Relaxed structures from a DFT study of a Si vacancy near the interface of pseudomorphic Si0.5Ge0.5 on Si(001)

They can include metastable forms and reference structures, such as a clean host or a free molecule. Learned potentials proposed many of the starting structures, and made any amorphous part.

A periodic cell (Ge60Si179, charge -1, net moment 1 μB), relaxed in r2SCAN:
239
Lattice="12.174 0 0 0 12.174 0 0 0 33.1968" pbc="T T T"
Si 11.625 1.819 0.65
Ge 7.933 0.597 0.679
Si 3.074 3.039 0.706
Si 6.692 4.268 0.661
Ge 10.364 5.476 0.655
Ge 1.863 6.68 0.697
Si 5.489 7.971 0.677
Ge 9.138 9.167 0.69
Ge 0.658 10.316 0.677
Si 4.293 11.577 0.713
Ge 6.089 6.112 2.044
Ge 0.047 0.023 2.094
Si 3.672 1.218 2.094
Ge 7.265 2.453 2.098
Ge 11.017 3.628 2.081
Si 2.432 4.824 2.098
Ge 9.799 7.319 2.12
Si 1.246 8.502 2.11
Si 4.908 9.766 2.089
Si 8.497 10.963 2.118
Si 1.88 0.622 3.502
Si 5.459 1.795 3.511
Ge 9.144 3.044 3.508
Si 0.64 4.264 3.509
Ge 4.243 5.479 3.493
Ge 7.911 6.732 3.52
Si 11.65 7.884 3.507
Ge 3.07 9.153 3.502
Si 6.696 10.366 3.506
Ge 10.336 11.561 3.496
Si 6.086 -0.001 4.897
Ge 1.23 2.432 4.935
Ge 4.868 3.621 4.939
Si 0.03 6.068 4.882
Si 3.653 7.308 4.897
Si 7.292 8.563 4.893
Ge 11 9.704 4.899
Si 2.474 11.009 4.898
Ge 9.732 1.213 4.983
Ge 8.504 4.871 4.957
Si 7.855 0.619 6.325
Ge 10.397 5.481 6.344
Ge 1.847 6.663 6.31
Ge 5.477 7.906 6.289
Ge 9.127 9.093 6.319
Ge 0.649 10.423 6.33
Si 4.269 11.599 6.278
Si 11.579 1.819 6.37
Si 3.039 3.058 6.362
Si 6.69 4.221 6.351
Ge 3.653 1.216 7.747
Si 7.26 2.415 7.719
Si 10.987 3.628 7.726
Si 2.459 4.851 7.748
Ge 1.201 8.525 7.736
Ge 4.848 9.777 7.702
Ge 8.546 10.988 7.724
Si 0.004 0.04 7.783
Ge 6.079 6.051 7.754
Si 9.717 7.28 7.758
Ge 9.123 3.018 9.083
Si 7.915 6.695 9.127
Si 10.375 11.55 9.143
Si 1.813 0.62 9.166
Si 5.478 1.865 9.151
Ge 0.623 4.24 9.161
Si 4.24 5.443 9.155
Ge 11.522 7.905 9.183
Ge 3.029 9.152 9.184
Ge 6.694 10.369 9.154
Si 4.822 3.639 10.545
Ge 8.501 4.871 10.525
Si 2.39 10.996 10.546
Ge 6.093 0.06 10.584
Ge 9.726 1.182 10.557
Si 1.253 2.416 10.579
Si 0.022 6.076 10.569
Ge 3.647 7.261 10.589
Ge 7.299 8.496 10.572
Si 10.904 9.753 10.559
Ge 0.57 10.361 11.949
Si 7.92 0.619 12.016
Ge 11.589 1.805 11.98
Si 3.037 3.046 11.972
Ge 6.651 4.223 11.967
Ge 10.356 5.491 11.956
Si 1.806 6.635 11.98
Si 5.474 7.884 11.98
Si 9.11 9.183 11.966
Ge 4.199 11.602 11.965
Si 3.624 1.255 13.371
Si 7.312 2.422 13.389
Ge 10.937 3.652 13.422
Si 2.412 4.844 13.382
Ge 6.033 6.078 13.429
Ge 9.67 7.339 13.377
Ge 1.192 8.477 13.359
Ge 4.86 9.723 13.358
Si 8.537 10.978 13.368
Si 12.137 12.15 13.4
Ge 1.801 0.612 14.765
Ge 5.46 1.83 14.791
Si 9.078 3.06 14.795
Si 0.611 4.266 14.782
Si 4.185 5.453 14.818
Si 7.885 6.665 14.806
Ge 11.514 7.936 14.829
Ge 3.032 9.076 14.816
Ge 6.709 10.377 14.784
Si 10.332 11.555 14.771
Si 6.054 0 16.213
Ge 9.693 1.212 16.179
Ge 1.181 2.457 16.219
Si 4.838 3.667 16.197
Si 8.489 4.862 16.185
Ge 12.147 6.051 16.226
Si 3.611 7.249 16.229
Ge 7.284 8.492 16.211
Si 10.91 9.781 16.208
Ge 2.404 10.946 16.232
Si 7.859 0.593 17.589
Si 11.513 1.818 17.61
Si 3.044 3.052 17.589
Si 6.667 4.267 17.557
Si 10.285 5.433 17.604
Si 1.795 6.699 17.626
Si 5.421 7.893 17.59
Si 9.121 9.14 17.594
Si 0.536 10.352 17.608
Si 4.256 11.567 17.597
Si 3.623 1.219 18.947
Si 7.266 2.438 18.933
Si 6.06 6.08 18.945
Si 9.717 7.297 18.94
Si 10.884 3.612 18.994
Si 2.408 4.86 18.962
Si 1.144 8.531 18.98
Si 4.834 9.73 18.953
Si 8.476 10.949 18.961
Si 12.104 12.169 18.982
Si 1.784 0.608 20.301
Si 5.448 1.834 20.298
Si 0.567 4.244 20.309
Si 4.237 5.478 20.313
Si 7.895 6.695 20.297
Si 2.994 9.139 20.31
Si 6.657 10.338 20.326
Si 9.06 2.97 20.373
Si 11.486 7.926 20.366
Si 10.275 11.553 20.363
Si 6.046 0.018 21.665
Si 1.153 2.413 21.677
Si 4.838 3.652 21.667
Si 8.495 4.864 21.656
Si 12.152 6.08 21.666
Si 3.633 7.315 21.663
Si 7.295 8.513 21.68
Si 2.367 10.958 21.671
Si 9.589 1.116 21.802
Si 10.809 9.74 21.777
Si 11.489 1.78 23.038
Si 3.001 3.035 23.014
Si 6.672 4.273 23.015
Si 10.333 5.461 23.012
Si 1.814 6.701 23.015
Si 5.467 7.94 23.017
Si 0.54 10.344 23.033
Si 4.22 11.561 22.996
Si 7.757 0.407 23.241
Si 8.953 9.19 23.225
Si 7.261 2.428 24.349
Si 5.114 9.858 24.349
Si 3.6 1.205 24.365
Si 10.933 3.638 24.377
Si 2.432 4.875 24.368
Si 6.108 6.114 24.37
Si 9.76 7.298 24.367
Si 1.282 8.553 24.37
Si 12.008 12.115 24.418
Si 7.601 10.653 25.044
Si 1.75 0.582 25.712
Si 5.451 1.831 25.719
Si 9.104 3.015 25.722
Si 0.604 4.26 25.72
Si 4.277 5.491 25.712
Si 7.952 6.7 25.741
Si 11.609 7.928 25.722
Si 3.198 9.191 25.663
Si 10.094 11.449 25.738
Si 7.449 8.718 26.848
Si 6.258 12.111 26.858
Si 3.715 7.352 27.043
Si 2.493 10.964 27.045
Si 9.744 1.19 27.076
Si 1.225 2.434 27.071
Si 4.879 3.666 27.075
Si 8.541 4.856 27.079
Si 0.032 6.099 27.077
Si 10.988 9.748 27.091
Si 5.611 8.008 28.282
Si 4.398 11.562 28.299
Si 7.912 0.612 28.408
Si 11.582 1.82 28.424
Si 3.063 3.048 28.423
Si 6.715 4.264 28.433
Si 10.374 5.477 28.432
Si 1.881 6.722 28.411
Si 9.161 9.112 28.421
Si 0.671 10.356 28.411
Si 3.726 1.196 29.719
Si 6.131 6.153 29.713
Si 4.927 9.75 29.714
Si 0.049 0 29.776
Si 7.314 2.43 29.79
Si 10.985 3.649 29.788
Si 2.472 4.889 29.776
Si 9.757 7.3 29.793
Si 1.255 8.536 29.78
Si 8.549 10.96 29.765
Si 1.899 0.6 31.116
Si 5.489 1.831 31.147
Si 9.153 3.036 31.14
Si 0.651 4.262 31.137
Si 4.312 5.517 31.112
Si 7.923 6.699 31.14
Si 11.594 7.92 31.13
Si 3.105 9.145 31.109
Si 6.717 10.355 31.121
Si 10.383 11.572 31.123
Si 9.795 1.219 32.499
Si 1.281 2.43 32.493
Si 4.875 3.671 32.498
Si 8.503 4.855 32.488
Si 0.032 6.094 32.474
Si 3.702 7.331 32.491
Si 7.301 8.53 32.493
Si 10.98 9.749 32.48
Si 2.511 10.959 32.495
Si 6.082 12.165 32.495

A periodic cell (Ge60Si179, charge -1, net moment 1 μB), relaxed in r2SCAN:
239
Lattice="12.174 0 0 0 12.174 0 0 0 33.1968" pbc="T T T"
Ge 7.888 0.588 0.681
Si 11.565 1.808 0.666
Si 3.02 3.009 0.712
Si 6.657 4.258 0.659
Ge 10.324 5.463 0.653
Ge 1.803 6.653 0.689
Si 5.432 7.961 0.664
Ge 9.092 9.157 0.689
Ge 0.602 10.303 0.686
Si 4.24 11.564 0.705
Ge 6.053 6.108 2.035
Ge 0.009 0.014 2.104
Si 3.635 1.2 2.1
Ge 7.236 2.448 2.1
Ge 10.98 3.623 2.09
Si 2.397 4.808 2.095
Ge 9.768 7.312 2.117
Si 1.206 8.485 2.105
Si 4.871 9.758 2.082
Si 8.463 10.957 2.119
Si 1.848 0.609 3.508
Si 5.43 1.788 3.508
Ge 9.113 3.039 3.515
Si 0.612 4.254 3.512
Ge 4.214 5.471 3.487
Ge 7.88 6.727 3.514
Si 11.619 7.875 3.51
Ge 3.037 9.14 3.496
Si 6.663 10.359 3.501
Ge 10.303 11.553 3.503
Ge 1.216 2.426 4.938
Ge 4.853 3.618 4.936
Si 0.015 6.064 4.884
Si 3.637 7.302 4.894
Si 7.275 8.562 4.89
Ge 10.984 9.699 4.902
Si 2.456 10.998 4.898
Si 6.071 12.171 4.895
Ge 9.717 1.212 4.988
Ge 8.486 4.874 4.957
Si 7.843 0.616 6.326
Ge 10.385 5.479 6.345
Ge 1.837 6.661 6.31
Ge 5.465 7.903 6.286
Ge 9.113 9.09 6.32
Ge 0.637 10.418 6.333
Si 4.258 11.595 6.275
Si 11.57 1.817 6.373
Si 3.03 3.057 6.362
Si 6.678 4.22 6.35
Ge 3.657 1.218 7.744
Si 7.262 2.417 7.718
Si 10.991 3.63 7.727
Si 2.463 4.853 7.749
Ge 1.205 8.527 7.739
Ge 4.852 9.779 7.701
Ge 8.55 10.991 7.724
Si 0.009 0.042 7.786
Ge 6.082 6.054 7.753
Si 9.72 7.282 7.758
Si 5.486 1.869 9.15
Ge 9.131 3.019 9.083
Si 7.924 6.696 9.128
Si 10.383 11.553 9.145
Si 1.823 0.626 9.166
Ge 0.631 4.244 9.163
Si 4.247 5.448 9.155
Ge 11.529 7.907 9.185
Ge 3.038 9.159 9.185
Ge 6.701 10.372 9.153
Si 4.843 3.647 10.544
Ge 8.525 4.876 10.526
Si 2.414 11.008 10.547
Ge 6.117 0.069 10.581
Ge 9.749 1.189 10.559
Si 1.275 2.424 10.582
Si 0.045 6.084 10.572
Ge 3.67 7.27 10.588
Ge 7.322 8.503 10.57
Si 10.927 9.76 10.561
Ge 0.599 10.373 11.948
Si 7.946 0.627 12.017
Ge 11.617 1.813 11.983
Si 3.064 3.058 11.974
Ge 6.679 4.229 11.965
Ge 10.385 5.496 11.958
Si 1.834 6.646 11.98
Si 5.502 7.893 11.977
Si 9.136 9.19 11.965
Ge 4.229 11.616 11.966
Si 3.67 1.274 13.376
Si 7.351 2.433 13.39
Ge 10.98 3.662 13.429
Si 2.453 4.861 13.384
Ge 6.077 6.09 13.423
Ge 9.709 7.35 13.375
Ge 1.238 8.496 13.357
Ge 4.904 9.738 13.353
Si 8.577 10.989 13.367
Si 0.007 12.162 13.405
Ge 1.853 0.625 14.768
Ge 5.507 1.852 14.804
Si 9.119 3.072 14.796
Si 0.66 4.281 14.787
Si 4.237 5.469 14.816
Si 7.927 6.676 14.806
Ge 11.559 7.958 14.816
Ge 3.085 9.093 14.814
Ge 6.754 10.39 14.783
Si 10.375 11.568 14.772
Si 6.114 0.016 16.215
Ge 9.748 1.228 16.179
Ge 1.255 2.473 16.225
Si 4.9 3.699 16.212
Si 8.536 4.877 16.187
Ge 0.029 6.083 16.213
Si 3.689 7.271 16.223
Ge 7.344 8.51 16.21
Si 10.966 9.798 16.206
Ge 2.475 10.964 16.235
Si 7.916 0.613 17.592
Si 11.579 1.84 17.598
Si 3.124 3.059 17.608
Si 6.725 4.306 17.588
Si 10.338 5.473 17.584
Si 1.871 6.714 17.596
Si 5.495 7.916 17.602
Si 9.178 9.161 17.597
Si 0.603 10.368 17.594
Si 4.332 11.578 17.613
Si 7.32 2.454 18.939
Si 2.477 4.886 18.947
Si 9.77 7.321 18.946
Si 1.24 8.54 18.944
Si 0.009 0.016 18.962
Si 3.727 1.225 18.979
Si 10.96 3.66 18.952
Si 6.146 6.135 18.992
Si 4.934 9.751 18.978
Si 8.548 10.974 18.967
Si 1.862 0.621 20.29
Si 9.135 3.048 20.31
Si 0.634 4.272 20.284
Si 4.298 5.496 20.309
Si 11.59 7.921 20.306
Si 3.08 9.146 20.292
Si 10.362 11.586 20.341
Si 5.557 1.812 20.371
Si 7.971 6.794 20.384
Si 6.758 10.371 20.377
Si 1.237 2.447 21.641
Si 2.493 10.974 21.646
Si 9.707 1.228 21.704
Si 4.893 3.664 21.663
Si 8.538 4.891 21.654
Si 0.03 6.09 21.653
Si 3.7 7.328 21.661
Si 10.974 9.736 21.685
Si 6.241 0.013 21.796
Si 7.447 8.649 21.833
Si 11.578 1.826 22.979
Si 3.053 3.049 23.003
Si 6.703 4.294 23.012
Si 10.373 5.463 23.003
Si 1.858 6.706 23.007
Si 5.527 7.955 23.027
Si 0.657 10.352 22.974
Si 4.309 11.585 23.013
Si 8.084 0.519 23.284
Si 9.292 9.33 23.308
Si 7.284 2.45 24.339
Si 12.035 12.113 24.306
Si 3.596 1.204 24.36
Si 10.944 3.63 24.359
Si 2.433 4.868 24.363
Si 6.091 6.108 24.373
Si 9.774 7.287 24.355
Si 1.217 8.523 24.358
Si 4.886 9.762 24.38
Si 9.892 11.349 25.164
Si 1.717 0.572 25.679
Si 5.443 1.827 25.701
Si 9.098 3.031 25.715
Si 0.595 4.25 25.71
Si 4.257 5.477 25.718
Si 7.932 6.694 25.715
Si 11.572 7.886 25.731
Si 3.04 9.133 25.715
Si 6.706 10.366 25.727
Si 9.644 1.044 26.86
Si 10.815 9.791 26.885
Si 1.169 2.404 27.052
Si 4.842 3.64 27.072
Si 8.508 4.858 27.076
Si 12.171 6.066 27.084
Si 3.633 7.3 27.069
Si 7.293 8.523 27.058
Si 2.379 10.952 27.051
Si 6.046 12.17 27.06
Si 11.463 1.737 28.309
Si 0.492 10.352 28.323
Si 7.89 0.595 28.384
Si 3.003 3.026 28.416
Si 6.674 4.245 28.429
Si 10.33 5.462 28.431
Si 1.811 6.689 28.436
Si 5.46 7.901 28.416
Si 9.12 9.127 28.395
Si 4.208 11.561 28.41
Si 10.914 3.583 29.727
Si 1.152 8.546 29.73
Si 12.134 12.159 29.737
Si 3.616 1.208 29.781
Si 7.283 2.407 29.774
Si 2.413 4.854 29.785
Si 6.056 6.072 29.783
Si 9.71 7.3 29.772
Si 4.837 9.731 29.759
Si 8.491 10.95 29.76
Si 1.788 0.59 31.13
Si 5.445 1.814 31.141
Si 9.107 3.02 31.132
Si 0.574 4.213 31.107
Si 7.879 6.69 31.137
Si 11.535 7.909 31.123
Si 2.997 9.133 31.107
Si 6.66 10.342 31.123
Si 10.323 11.56 31.118
Si 4.235 5.464 31.155
Si 12.15 6.064 32.447
Si 9.745 1.207 32.499
Si 1.206 2.417 32.507
Si 4.83 3.633 32.521
Si 8.469 4.845 32.481
Si 3.63 7.317 32.486
Si 7.253 8.518 32.491
Si 10.93 9.739 32.477
Si 2.44 10.951 32.498
Si 6.035 12.154 32.496

A periodic cell (Ge60Si179, charge -1, net moment 1 μB), relaxed in r2SCAN:
239
Lattice="12.174 0 0 0 12.174 0 0 0 33.1968" pbc="T T T"
Ge 7.891 0.603 0.68
Si 11.573 1.823 0.663
Si 3.024 3.025 0.717
Si 6.657 4.277 0.653
Ge 10.325 5.482 0.65
Ge 1.809 6.68 0.698
Si 5.432 7.981 0.661
Ge 9.095 9.173 0.69
Ge 0.608 10.321 0.69
Si 4.246 11.578 0.71
Ge 6.051 6.123 2.032
Ge 0.011 0.029 2.106
Si 3.637 1.213 2.103
Ge 7.237 2.465 2.095
Ge 10.983 3.638 2.086
Si 2.396 4.824 2.096
Ge 9.768 7.326 2.117
Si 1.209 8.504 2.114
Si 4.874 9.771 2.086
Si 8.465 10.971 2.119
Si 1.851 0.618 3.51
Si 5.434 1.798 3.508
Ge 9.115 3.049 3.511
Si 0.613 4.264 3.511
Ge 4.215 5.48 3.487
Ge 7.88 6.737 3.512
Si 11.62 7.885 3.511
Ge 3.042 9.152 3.502
Si 6.667 10.368 3.503
Ge 10.305 11.562 3.503
Si 6.072 0.004 4.896
Ge 1.215 2.434 4.938
Ge 4.853 3.625 4.936
Si 0.014 6.07 4.884
Si 3.638 7.308 4.896
Si 7.276 8.567 4.891
Ge 10.983 9.706 4.904
Si 2.457 11.007 4.902
Ge 9.716 1.219 4.986
Ge 8.485 4.88 4.955
Si 7.844 0.619 6.326
Si 6.679 4.222 6.35
Ge 10.384 5.48 6.344
Ge 1.837 6.661 6.31
Ge 5.467 7.904 6.288
Ge 9.114 9.091 6.321
Ge 0.638 10.419 6.334
Si 4.26 11.598 6.277
Si 11.569 1.819 6.373
Si 3.031 3.059 6.362
Ge 3.655 1.218 7.745
Si 7.261 2.417 7.718
Si 10.988 3.629 7.727
Si 2.461 4.852 7.75
Ge 1.202 8.524 7.739
Ge 4.851 9.778 7.702
Ge 8.548 10.99 7.724
Si 0.006 0.041 7.786
Ge 6.082 6.053 7.755
Si 9.718 7.281 7.76
Si 5.485 1.863 9.149
Ge 9.13 3.014 9.084
Si 7.924 6.69 9.13
Si 10.382 11.546 9.145
Si 1.821 0.619 9.166
Ge 0.629 4.238 9.163
Si 4.247 5.441 9.156
Ge 11.528 7.899 9.186
Ge 3.036 9.15 9.184
Ge 6.701 10.365 9.154
Si 4.841 3.639 10.545
Ge 8.525 4.868 10.53
Si 2.409 10.996 10.544
Ge 6.114 0.061 10.581
Ge 9.745 1.181 10.559
Si 1.272 2.416 10.581
Si 0.042 6.075 10.574
Ge 3.667 7.261 10.59
Ge 7.319 8.494 10.572
Si 10.922 9.751 10.561
Ge 0.595 10.359 11.948
Si 7.944 0.613 12.016
Ge 11.614 1.8 11.982
Si 3.062 3.045 11.972
Ge 6.677 4.216 11.967
Ge 10.385 5.481 11.964
Si 1.831 6.632 11.982
Si 5.5 7.878 11.979
Si 9.133 9.175 11.969
Ge 4.224 11.599 11.96
Si 3.662 1.252 13.368
Si 7.348 2.417 13.39
Ge 10.982 3.644 13.434
Si 2.451 4.843 13.385
Ge 6.071 6.073 13.428
Ge 9.704 7.333 13.381
Ge 1.23 8.48 13.358
Ge 4.899 9.723 13.351
Si 8.572 10.974 13.367
Si 0 12.147 13.403
Ge 1.847 0.606 14.764
Ge 5.5 1.821 14.791
Si 9.118 3.051 14.797
Si 0.666 4.256 14.795
Si 4.232 5.446 14.82
Si 7.921 6.653 14.812
Ge 11.555 7.935 14.823
Ge 3.08 9.075 14.81
Ge 6.749 10.37 14.782
Si 10.371 11.547 14.772
Ge 9.745 1.206 16.181
Ge 1.26 2.444 16.236
Si 4.889 3.657 16.2
Si 8.532 4.849 16.192
Ge 0.027 6.055 16.218
Si 3.675 7.254 16.22
Ge 7.334 8.489 16.212
Si 10.959 9.777 16.208
Ge 2.466 10.945 16.229
Si 6.108 12.168 16.214
Si 7.913 0.582 17.592
Si 11.578 1.813 17.602
Si 3.134 3.023 17.625
Si 6.711 4.246 17.571
Si 10.336 5.442 17.589
Si 1.865 6.696 17.603
Si 5.48 7.893 17.599
Si 9.171 9.135 17.597
Si 0.599 10.345 17.592
Si 4.322 11.556 17.607
Si 2.474 4.861 18.944
Si 6.111 6.069 18.944
Si 9.762 7.291 18.942
Si 3.751 1.186 19.009
Si 7.323 2.413 18.953
Si 10.959 3.627 18.963
Si 1.217 8.521 18.955
Si 4.907 9.732 18.972
Si 8.541 10.947 18.969
Si 0.014 12.165 18.964
Si 1.866 0.601 20.299
Si 9.137 3.006 20.33
Si 0.632 4.269 20.281
Si 4.293 5.455 20.309
Si 7.931 6.688 20.304
Si 11.559 7.926 20.328
Si 3.056 9.128 20.3
Si 10.365 11.556 20.338
Si 5.599 1.749 20.422
Si 6.74 10.322 20.36
Si 1.27 2.455 21.629
Si 9.765 1.194 21.722
Si 4.916 3.628 21.672
Si 8.537 4.854 21.651
Si 0.007 6.085 21.651
Si 3.664 7.29 21.652
Si 7.353 8.494 21.702
Si 10.885 9.726 21.727
Si 2.467 10.955 21.667
Si 6.298 12.094 21.87
Si 11.625 1.867 22.976
Si 3.074 3.044 23.011
Si 6.73 4.236 23.025
Si 10.35 5.481 23.004
Si 1.827 6.701 23.006
Si 5.483 7.897 23.008
Si 0.599 10.362 22.997
Si 4.311 11.539 23.035
Si 9.031 9.243 23.169
Si 8.234 0.448 23.384
Si 12.135 0.029 24.33
Si 9.704 7.318 24.326
Si 3.658 1.206 24.361
Si 7.35 2.407 24.393
Si 10.958 3.662 24.36
Si 2.437 4.872 24.36
Si 6.092 6.069 24.37
Si 1.194 8.532 24.355
Si 4.888 9.711 24.394
Si 10.042 11.738 25.352
Si 6.832 10.334 25.549
Si 1.798 0.622 25.7
Si 5.49 1.81 25.721
Si 9.126 3.11 25.748
Si 0.597 4.294 25.715
Si 4.257 5.474 25.722
Si 7.905 6.712 25.723
Si 11.509 7.952 25.686
Si 3.024 9.128 25.707
Si 10.767 9.872 26.855
Si 9.702 1.229 27.014
Si 7.255 8.558 27.026
Si 2.401 10.966 27.047
Si 6.107 12.099 26.987
Si 1.201 2.455 27.062
Si 4.863 3.641 27.071
Si 8.504 4.912 27.096
Si 12.141 6.132 27.063
Si 3.625 7.305 27.068
Si 0.484 10.4 28.297
Si 7.88 0.611 28.386
Si 11.536 1.829 28.393
Si 3.028 3.053 28.426
Si 6.678 4.265 28.438
Si 10.333 5.507 28.439
Si 1.794 6.716 28.424
Si 5.455 7.917 28.407
Si 9.086 9.166 28.368
Si 4.256 11.567 28.381
Si 1.141 8.582 29.713
Si 12.151 0.01 29.754
Si 3.639 1.212 29.764
Si 7.279 2.423 29.778
Si 10.934 3.655 29.77
Si 2.413 4.886 29.781
Si 6.054 6.096 29.78
Si 9.71 7.35 29.76
Si 4.84 9.745 29.755
Si 8.494 10.975 29.763
Si 1.814 0.605 31.13
Si 5.445 1.833 31.145
Si 9.109 3.042 31.133
Si 0.595 4.255 31.135
Si 7.882 6.719 31.127
Si 11.535 7.942 31.118
Si 2.993 9.16 31.096
Si 6.661 10.361 31.122
Si 10.329 11.583 31.12
Si 4.234 5.492 31.154
Si 9.749 1.228 32.5
Si 1.218 2.433 32.507
Si 4.825 3.655 32.519
Si 8.469 4.87 32.475
Si 12.157 6.104 32.457
Si 3.626 7.343 32.481
Si 7.255 8.539 32.491
Si 10.935 9.762 32.481
Si 2.448 10.967 32.504
Si 6.038 12.172 32.497
